CaAl2Si2-type BaCd2As2 (space group P-3m1) / r²SCAN+rVV10 / Bader partial charge averaged over Ba sites 1.33 e / Bader partial charge averaged over Cd sites 0.49 e / Bader partial charge averaged over As sites -1.15 e